Calculations on U2ScK3Se6 (space group No. 12) with r2SCAN+rVV10 yield an electron density of states mass of 0.60 m_e, an effective density of conduction states at 300 K of 1.2e+19 per cm³, a distance to the next conduction band of its spin of 0.39 eV, a distance to the conduction bottom of the other spin of 0.32 eV, a hole mass of 2.1 m_e and a hole density of states mass of 6.0 m_e.
With r2SCAN meta-GGA, we obtain for Cr2Sr5N7 (space group No. 2) an electron density of states mass of 2.4 m_e, an effective density of conduction states at 300 K of 9.4e+19 per cm³, a distance to the next conduction band of 0.24 eV, a hole mass of 31 m_e, a hole density of states mass of 14 m_e and an effective density of valence states at 300 K of 1.3e+21 per cm³.
With r2SCAN meta-GGA, we obtain for Sr2NO6H3 (space group No. 189) an electron density of states mass of 2.8 m_e, an effective density of conduction states at 300 K of 1.1e+20 per cm³, a distance to the next conduction band of 4.32 eV, a hole mass of 5.7 m_e, a hole density of states mass of 12 m_e and an effective density of valence states at 300 K of 1.1e+21 per cm³.
With r2SCAN meta-GGA, we obtain for BaTa(BF4)F6 (space group P2/c) an electron density of states mass of 30 m_e, an effective density of conduction states at 300 K of 4.1e+21 per cm³, a distance to the next conduction band of 0.00 eV, a hole density of states mass of 36 m_e, an effective density of valence states at 300 K of 5.4e+21 per cm³ and a distance to the next valence band of 0.00 eV.
With r2SCAN meta-GGA, we obtain for TmErLi2S4 (space group No. 10) an electron density of states mass of 1.1 m_e, an effective density of conduction states at 300 K of 2.8e+19 per cm³, a distance to the next conduction band of 0.01 eV, a hole mass of 0.95 m_e, a hole density of states mass of 2.8 m_e and an effective density of valence states at 300 K of 1.2e+20 per cm³.
Calculations on BiCoTi (space group No. 216) with r2SCAN meta-GGA yield an electron density of states mass of 4.3 m_e, an effective density of conduction states at 300 K of 2.2e+20 per cm³, a distance to the next conduction band of 0.35 eV, a hole mass of 1.0 m_e, a hole density of states mass of 3.0 m_e and an effective density of valence states at 300 K of 1.3e+20 per cm³.
Calculations on BiLa3O4Se3 (space group No. 38) with r2SCAN meta-GGA yield an electron density of states mass of 0.90 m_e, an effective density of conduction states at 300 K of 2.2e+19 per cm³, a distance to the next conduction band of 0.17 eV, a hole mass of 1.0 m_e, a hole density of states mass of 1.6 m_e and an effective density of valence states at 300 K of 5e+19 per cm³.
With r2SCAN+rVV10, we obtain for NbBaFrS4 (space group No. 11) an electron density of states mass of 4.2 m_e, an effective density of conduction states at 300 K of 2.1e+20 per cm³, a distance to the next conduction band of 0.00 eV, a hole mass of 1.6 m_e, a hole density of states mass of 2.8 m_e and an effective density of valence states at 300 K of 1.2e+20 per cm³.